DFT results

Li3NbS4 in P-43m | r²SCAN | V/N: 28 Å³/atom
C3Ca2Li2O9 in #8 | PBE | formation enthalpy: -2.1 eV/atom
OsPS in #14 | HSE06 | theoretical smallest direct gap: 1.77 eV
BaHfS3 in #221 | r2SCAN+rVV10 | V/N: 25 Å³/atom
Ag5Cu3S4 in #10 | r2SCANh | total magnetic moment per atom: 0.0 μ_B/atom
RbMg3Co2In6 in P6/mmm | r²SCAN | calculated density: 5.93 g/cm3 | energy relative to the most stable decomposition products: 56 meV per atom | atomisation energy per atom: 2.58 eV/atom | density of states at the Fermi level: 0.39 per eV per atom
AlBr3FrH in #62 | r2SCAN+rVV10 | formation enthalpy: -1.3 eV/atom
ScOBr·H2O in #11 | r2SCAN+rVV10 | calculated density: 3.20 g/cm3 | energy relative to the most stable decomposition products: 33 meV per atom | atomisation energy per atom: 4.74 eV/atom
HgSnTe4Tl2 in #121 | PBE | calculated density: 7.45 g/cm3 | energy relative to the most stable decomposition products: 6 meV per atom | atomisation energy per atom: 2.36 eV/atom
Ba5I4O3 in #44 | r2SCAN+rVV10 | total magnetic moment per atom: 0.0 μ_B/atom
FeSe in #119 | r2SCAN+rVV10 | calculated density: 5.09 g/cm3 | atomisation energy per atom: 4.07 eV/atom; vs expt.: FeSe (P4/nmm): density 6.78 g/cm³, cohesive energy 707 kJ/mol (heats of formation)
Br3K3Mg4Se4 in #38 | r2SCANh | theoretical smallest direct gap: 4.03 eV | calculated density: 3.05 g/cm3